Simulation summary

| formula | space group | functional | remark | result |
|---|---|---|---|---|
| Si0.90625Ge0.09375/Si0.40625Ge0.5Sn0.09375 on Ge(110) | - | HSE06 with spin–orbit coupling | - | hole barrier from the first layer into the second -0.334 eV; theoretical first layer's gap 0.811 eV |
| HfMoTc₂ | Fm-3m | r2SCAN | - | magnetic moment 0.00 μB per atom |
| nickel (100)–1L-WSi₂N₄ interface | - | r2SCAN+rVV10 | - | unrelaxed work of separation 0.849 J/m²; spacing 2.12 Å; work function of the contact 5.06 eV; change of vacuum level on adding the sheet -1.85 eV |
| bilayer with titanium nitride bromide on top of WSi₂N₄ | - | r2SCAN+rVV10 with HSE06 band edges | unreliable, as it has next to no gap | electron barrier from the lower sheet into the upper -1.95 eV |